DFT results

formula  space group  system  method  remark  result
tetragonal NbPt12Al3  P4/mmm  neutral aluminum-site vacancy (VAl) (site 2 of 2), 32-atom cell  HSE06  -  N(E) within ~0.4 eV of E_F 0.458 states/eV per atom
(010) monoclinic Ni3Cu7 surface  C2/m  5.3 Å film  LDA  doubtful: it includes the strain energy of another functional's geometry  specific surface energy 2.3 J/m²
(001) monoclinic Rh2In9 surface  P2_1/c  9.7 Å film  PBEsol  -  N(E) within ~0.2 eV of E_F 0.465 states/eV per atom
NbMo2Se4Te2  -  molybdenum-site bismuth (BiMo) (next to 6 Se) in a sheet, 1 in 6  N12  -  N(E) within ~0.4 eV of E_F 0.541 states/eV per atom
CrMoAs2  Pmc21  (010) surface, 6.2 Å film  HSE06  -  vacuum work function 3.1 eV
rhombohedral Fe3PtN  R-3m  nitrogen-site carbon (CN), 1 in 7  HISS  -  net spin magnetic moment per cell 65.58 μ_B; largest local spin magnetic moment μ_spin 3.207 μ_B
triclinic Ir4SbAs3Te4  P1  -  PBEsol  doubtful  direction-averaged hole mass m_h (harmonic mean) 0.312 m₀
(11-20) trigonal HfZr3Sb2P2 surface  P3m1  3.8 Å film  HSE06  -  vacuum work function 4.6 eV
orthorhombic ordered GeSe0.5Te0.5  Pmc2_1  nanosheet, 2 layers  LDA  doubtful: the cells may differ in a second way, such as a distortion that only some of them made, so their differences needn't come from the stated change  CBM depth below vacuum 3.8 eV
CsCl-type ZnZr  -  neutral zirconium-site vacancy (VZr), 32-atom cell  PBEsol  -  N(E) within ~0.4 eV of E_F 0.635 states/eV per atom
(010) orthorhombic KH2N surface  P2_12_12  10.5 Å film  HSE06  -  computed electronic band gap 2.9 eV
(11-20) rhombohedral SrBiO3 surface  R-3  12.2 Å film  rVV10  doubtful: it includes the strain energy of another functional's geometry  specific surface energy 0.8 J/m²
Zr2CoGa  P21/m  Nb substituting for Zr (16-fold site), 1 in 16  SevenNet-l3i5 (machine-learned potential)  doubtful: it relaxed to a cell whose proportions differ from the given one's by over 8%  ΔE_sub 0.5 eV
orthorhombic Mg2NiGa8  Cmmm  gallium-site cadmium (CdGa) (site 2 of 3), 1 in 24  PBEsol  -  ΔE_sub 0.1 eV
tetragonal Ca3MgO4  P4/mmm  neutral calcium-site vacancy (VCa) (site 2 of 2), 32-atom cell, from the pure elements  r2SCAN  -  formation enthalpy 9.2 eV
(001) cubic ReSeTe surface  F-43m  10.2 Å film  PBEsol  -  vacuum work function 4.6 eV
LaRuNAs  P4/nmm  (100) surface, 4.0 Å film  MVS  -  vacuum work function 3.1 eV
HfTe2  P63mc  neutral O interstitial, 24-atom cell  HSE06+D3(BJ)  -  N(E) within ~0.4 eV of E_F 0.075 states/eV per atom
CoTcCl6  P-31m  neutral H interstitial, 24-atom cell  r2SCAN+rVV10  -  largest local spin magnetic moment μ_spin 2.530 μ_B
211 MAX phase vanadium aluminium carbide  -  aluminum-site silver (Ag_Al), 1 in 8  HSE06  -  N(E) within ~0.4 eV of E_F 0.441 states/eV per atom
orthorhombic Cs2PdH2  Pnnm  neutral hydrogen-site vacancy (VH), 30-atom cell  HSE06  -  computed largest spacing between adjacent energy levels near the Fermi level 1.158 eV; computed ε(lowest unoccupied) − ε(highest occupied) 1.158 eV; net spin magnetic moment per cell 1 μ_B
cubic Ti2Ni  Fd-3m  titanium-site lutetium (LuTi) (14-fold site), 1 in 16  N12  -  N(E) within ~0.4 eV of E_F 1.547 states/eV per atom
triclinic TaSnPtS6  P1  tantalum-site vanadium, 1 in 4  SevenNet-0 (machine-learned potential)  doubtful: it includes the strain energy of another functional's geometry  ΔE_sub 0.6 eV
monoclinic Ga3Al3N5P  Cm  nitrogen-site carbon (CN) (site 1 of 5), 1 in 15  r2SCAN+D3(BJ)-ATM  -  ΔE_sub 2.0 eV
CaMgVO4F  C2/c  Y substituting for Ca, 1 in 4  GW (G₀W₀@r2SCAN)  -  computed largest spacing between adjacent energy levels near the Fermi level 3.809 eV; computed ε(lowest unoccupied) − ε(highest occupied) 2.827 eV
orthorhombic PdAu14In  Amm2  neutral palladium on the gold site (PdAu) (site 3 of 7), 32-atom cell  HSE06  -  N(E) within ~0.4 eV of E_F 0.227 states/eV per atom
orthorhombic Cd3HgSe2Te2  Cmm2  tellurium-site arsenic (AsTe), 1 in 8  mBEEF  doubtful: it includes the strain energy of another functional's geometry  ΔE_sub 1.4 eV
(100) tetragonal AgZnVO4 surface  I-4  10.1 Å film  HSE06  -  computed electronic band gap 3.8 eV
CoNiCu3Al5  P4mm  -  HSEsol  -  N(E) within ~0.2 eV of E_F 0.146 states/eV per atom; spin polarisation near the Fermi level 9.82 %; largest local spin magnetic moment μ_spin 1.112 μ_B
orthorhombic HfPdSi  Pnma  hafnium-site tungsten (WHf), 12.5% W  r2SCAN  -  cell parameter a 6.513 angstrom; b lattice parameter 3.862 angstrom; lattice parameter c 7.523 angstrom; average distance from the impurity site to the 15 nearest atoms 2.990 angstrom; change in cell volume per atom -1.592 %
VNiGa  P-6m2  Pb substituting for Ga, 1 in 12  HSE06  -  N(E) within ~0.4 eV of E_F 0.566 states/eV per atom
orthorhombic ZrTiV4N2  Imma  -  PBEsol+DMFT  -  max. long-lived d moment (PM state) 0.406 μ_B; maximum short-time (τ = 0) d-shell moment 1.930 μ_B; QP mass enhancement 1.363